* monoclinic WLaO4Br (C2/m, #12): r2SCAN hole mass (along c) 0.44 m_e
* tetragonal ZnPt(CN)4 (zinc tetracyanoplatinate) (P42/mcm, #132): r2SCAN hole mass (in the ab plane) 17 m_e